First-principles data

crystal	case	functional	remark	result
α-cristobalite SiO2(101) with 4.9 single silanols per nm²	band of the antisymmetric Hf-Cl stretch of Cl bonded to Hf (mixed with the torsion of OH bonded to Si; one mode per cell) at the reacting site before the step O-HfCl3* + N2H4 → O-HfCl2(NHNH2)* + HCl (earlier: HfCl4 binds at O-H and loses Cl as HCl), 1.6 nm² cell	r²SCAN+rVV10	such values missed their lab check in r2SCAN+rVV10; less sure, as it couples to atoms that were held	band position (harmonic approximation) 349 cm^-1
hydroxylated monoclinic HfO2(-111) with terminal and bridging OH densities of 2.3 and 2.3 nm⁻² respectively	band of the O-H stretch of hydrogen-bonded OH bonded to two Hf (the higher in wavenumber of 2 such; one mode per cell) at the reacting site after the step O-H* + MoO2Cl2 → O-MoO2Cl* + HCl, 1.3 nm² supercell	r²SCAN+rVV10	such values missed their lab check in r2SCAN+rVV10; the product may have lower forms	band position (harmonic approximation) 3670 cm^-1; ω_harm (D in place of H) 2671 cm^-1
clean 2×1-reconstructed Si(001) surface	band of the antisymmetric Si-H stretch of SiH2 bonded to C and Ge (one mode per cell) at the reacting site after the step SiH3CH3(g) → SiH2CH3* + H* (at neighbouring atoms of two dimers in one row (bare Ge and bare Ge)), 2.4 nm² supercell	rev-vdW-DF2	the product may have lower forms	band position (harmonic approximation) 2146 cm^-1
amorphous Si3N4 at surface coverages of 4.3 nm⁻² for NH2 and 4.3 nm⁻² for NH	band of the N-H stretch of hydrogen-bonded NH bonded to two Si (2 modes per cell), 1.2 nm² supercell	r²SCAN+rVV10	such values missed their lab check in r2SCAN+rVV10; one small patch, and a learned potential made the glass	mean harmonic wavenumber weighted by IR intensity 3447 cm^-1; ω_harm (D in place of H) 2523 cm^-1